{"compound": "InS", "space_group": "P63/mmc", "method": "SevenNet-0+D3(BJ) (machine-learned potential)", "formation enthalpy [eV/atom]": -0.6, "expt.": "InS (Pnnm): formation enthalpy = -33 kcal/mol (298 K)"}
{"compound": "Al4GaInN6", "space_group": "P3m1", "system": "-0.75% (0001) biaxial strain", "method": "GLLB-SC", "calculated minimum direct band gap [eV]": 2.594}
{"compound": "Ag3K2Na3Se4", "space_group": "Cm", "method": "RPBE", "remark": "doubtful", "hole effective mass mh* harmonically averaged over directions [m_0]": 0.924}
{"compound": "C2K2Pt", "space_group": "P-3m1", "method": "r2SCAN", "cell volume per atom [Å³/atom]": 24}